{"formula": "monoclinic Zn(NH₃)₂(NH₂)Br", "sg": "P2₁/c", "xc": "r2SCAN+rVV10", "electron effective mass [electron masses]": 0.41}
{"formula": "monoclinic WICl₃", "sg": "C2/m", "xc": "r2SCAN+U+rVV10", "electron effective mass [electron masses]": 4.30}
{"formula": "C14H9BrN4O", "sg": "C2/m", "xc": "r2SCAN+rVV10", "electron effective mass [electron masses]": 2.10}
{"formula": "monoclinic KVOBr₄", "sg": "C2", "xc": "r2SCAN+rVV10", "electron effective mass [electron masses]": 3.40}
{"formula": "monoclinic K₄Ge₂O[B₄O₈(OH)]₂", "sg": "C2/c", "xc": "r²SCAN", "electron effective mass [electron masses]": 0.79}
{"formula": "orthorhombic Cs₂GaTiBr₆", "sg": "Immm", "xc": "r2SCAN+U+rVV10", "electron effective mass [electron masses]": 5.00}
{"formula": "monoclinic Tl₃Ca₂NpSe₆", "sg": "C2/m", "xc": "r2SCAN+rVV10", "electron effective mass [electron masses]": 5.10}
{"formula": "cubic IrAsTe", "sg": "P2₁3", "xc": "r²SCAN", "electron effective mass [electron masses]": 1.10}